Computed values

According to r²SCAN, ZrCu4Al8 [I4/mmm] has a magnetic moment per atom of 0.00 μ_B/atom.